Calculated properties

crystal & symmetry & system & theory & remark & result \\
\hline
LaCuGe & #187 & +1.5% equibiaxial strain in (0001), other strain components zero & r2SCAN meta-GGA & - & lowest optical phonon at the zone centre (negative if imaginary) 102.4 cm⁻¹ \\
Hf$_2$Ni$_3$CuAl$_2$ & #156 & external pressure of 9 GPa & r2SCAN meta-GGA & - & lattice constant a 4.016 Å; lattice constant c 7.817 Å; density 9.894 g/cm³; mean distance to the nearest neighbour 2.451 Å; shortest distance from Al to its first shell of neighbours 2.378 Å; longest distance from Al to its first shell of neighbours 2.444 Å \\
C18H14N2S4 & P21/c & +1% biaxial strain in the (100) plane & r²SCAN+D3(BJ) & doubtful & hole mass (harmonic mean over directions) 5.447 m_e \\
Fe3CuSi4 & R3 & - & DFT (PBEsol) & - & density of states within about 0.2 eV of the Fermi level 0.736 states/eV per atom; spin polarisation near the Fermi level -55.35 %; largest spin moment on one atom 0.316 μB \\